{"formula": "monoclinic HfO2", "sg": "P21/c", "case": "Al on Hf's site next to interstitial Li, charge +1, spin 1/2, about C1 symmetry, nucleus: O with 1 Al at 1.90 Å, 1 Li at 1.92 Å, 1 O at 2.17 Å and 2 Hf at 2.20 to 2.74 Å, with the most spin", "xc": "HSE06 hybrid DFT", "¹⁷O principal hyperfine coupling constant (smallest in magnitude) [MHz]": 26.8, "intermediate-magnitude principal value of the ¹⁷O hyperfine tensor [MHz]": 27.5, "principal component of A(¹⁷O) with the largest absolute value [MHz]": -225, "core spin-polarisation contribution to A_iso(¹⁷O) [MHz]": 71.8}